Computed values

HSE06+D3(BJ) gives a sheet of Hf3Zr2S5Se5 (Cm) (2 layers) a CBM depth below vacuum of 5.0 eV. r2SCAN gives an In2AlPSb2(1 0 0) slab (I-4m2, No. 119) (8.8 Å thick) a CBM depth below vacuum of 3.9 eV.